Computed values

compound; system; method; remark; R_line/R_Cu (2 nm liner) in a 10 nm wide trench; R_line/R_Cu (2 nm liner) in a 20 nm wide trench; R_line/R_Cu (2 nm liner) in a 50 nm wide trench
polycrystalline fcc Rh interconnect line with no liner; AR = 2 (depth/width), T = 295 K, fully diffuse walls (p = 0), grain size equal to line width; r²SCAN + a Boltzmann-Landauer line model; "not checked against measurements; some of the line model's inputs missed their lab checks; the comparison may favor copper; the functionals differ widely on the bulk resistivity"; 0.507; 1.03; 1.70